* ordered CsKSn0.5Ge0.5F6 [C2, No. 5]: LDA m_e* 0.77 mₑ
* AgAuTe [C2/m, No. 12]: PET-OMat-S (machine-learned potential) (remark: doubtful: it relaxed to a cell whose proportions differ from the given one's by over 8%) ΔE_f -0.09 eV atom⁻¹
* ordered InAs0.8Sb0.2 [Imm2, No. 44], (1 0 0)-oriented surface, thickness t = 8.7 Å: HISS+SOC valence band maximum below the vacuum level 5.40 eV
* MgY2Au [P4/mmm, No. 123]: r2SCAN electronic DOS in a window of about ±0.2 eV centered on the Fermi energy 0.748 states/eV per atom, mean Fermi speed 3.861 10⁵ m/s
* ordered Mg0.125Zn0.875O [R3m, No. 160], neutral O-site vacancy (site 4 of 8), 48 atoms/cell: HSE06 theoretical maximum gap around the Fermi energy 1.848 eV, theoretical energy separation between the highest filled and lowest empty states 1.848 eV
* Mg5Ag6Al [C2/m, No. 12], Sn substituting for Mg (site 3 of 3), site fraction 1/10: r2SCAN electronic DOS in a window of about ±0.4 eV centered on the Fermi energy 0.243 states/eV per atom
* germanium diselenide [I-42d, No. 122], Bi substituting for Ge, site fraction 1/16: r2SCAN substitutional energy 1.22 eV
* Ca2Pd3AgSb4 [P-4m2, No. 115], neutral Sb-site vacancy (site 1 of 3), 30 atoms/cell: v2-sregTM electronic DOS in a window of about ±0.4 eV centered on the Fermi energy 0.437 states/eV per atom